{"formula": "Mn3B", "sg": "I-4, No. 82", "xc": "r2SCAN", "E_form [eV atom⁻¹]": -0.15}
{"formula": "SrMoFe", "sg": "Imma, No. 74", "xc": "r2SCAN", "E_form [eV atom⁻¹]": 0.71}
{"formula": "Ba2Ag2WTe5", "sg": "P-1", "xc": "r2SCAN", "E_form [eV atom⁻¹]": -0.87}
{"formula": "PdAgGa2", "sg": "C2/m, No. 12", "xc": "r2SCAN", "E_form [eV atom⁻¹]": -0.32}
{"formula": "Ta4V13Cr3B16", "sg": "Pmmm, No. 47", "xc": "r2SCAN", "E_form [eV atom⁻¹]": -0.75}
{"formula": "Mg2MnRuN4", "sg": "P-1, No. 2", "xc": "r2SCAN", "E_form [eV atom⁻¹]": -0.57}
{"formula": "LaSc3Si3", "sg": "P21/c", "xc": "r2SCAN", "E_form [eV atom⁻¹]": -0.80}
{"formula": "Fe12ThO20", "sg": "F23, No. 196", "xc": "r2SCAN+U", "E_form [eV atom⁻¹]": -1.72}
{"formula": "Mg2InC", "sg": "Cm", "xc": "r2SCAN", "E_form [eV atom⁻¹]": -0.05}
{"formula": "ZnPtCrO3", "sg": "R3m, No. 160", "xc": "r2SCAN+U", "E_form [eV atom⁻¹]": -1.62}
{"formula": "Cu2PtRuO5", "sg": "Cmmm, No. 65", "xc": "r2SCAN", "E_form [eV atom⁻¹]": -0.77}
{"formula": "L10 CoNi", "sg": "P4/mmm", "xc": "r2SCAN", "E_form [eV atom⁻¹]": -0.01}
{"formula": "ordered Sn0.5Ge0.25Si0.25", "sg": "P2_1/m, No. 11", "xc": "r2SCAN", "E_form [eV atom⁻¹]": 0.03}
{"formula": "rock-salt RbBr", "sg": "Fm-3m", "xc": "r2SCAN", "E_form [eV atom⁻¹]": -1.99, "experimental value": "formation enthalpy -389 kJ/mol, or -2.02 eV/atom (298 K)"}
{"formula": "UMnIrSn", "sg": "F-43m, No. 216", "case": "ISPIN = 1", "xc": "r2SCAN", "E_form [eV atom⁻¹]": 0.07}
{"formula": "PtAu2CrO6", "sg": "Cmmm, No. 65", "xc": "r2SCAN+U", "E_form [eV atom⁻¹]": -0.74}
{"formula": "Mg3NbO5", "sg": "P1", "xc": "r2SCAN", "E_form [eV atom⁻¹]": -2.90}
{"formula": "ZrFe2Cu", "sg": "R3m, No. 160", "xc": "r2SCAN", "E_form [eV atom⁻¹]": -0.14}
{"formula": "WB6", "sg": "P6_3/m, No. 176", "xc": "r2SCAN", "E_form [eV atom⁻¹]": -0.09}
{"formula": "ordered Ga0.2Al0.8N", "sg": "Cmc2_1, No. 36", "xc": "r2SCAN", "E_form [eV atom⁻¹]": -1.43}
{"formula": "ZrCo2Rh5", "sg": "P4/mmm", "xc": "r2SCAN", "E_form [eV atom⁻¹]": -0.32}
{"formula": "Sc2Mn3Ru", "sg": "P6_3/mmc, No. 194", "xc": "PBEsol", "E_form [eV atom⁻¹]": -0.23}
{"formula": "Cu3Au-type MnNi3", "xc": "r2SCAN", "E_form [eV atom⁻¹]": -0.20}
{"formula": "GeRuSiO6", "sg": "P42nm", "xc": "r2SCAN", "E_form [eV atom⁻¹]": -1.91}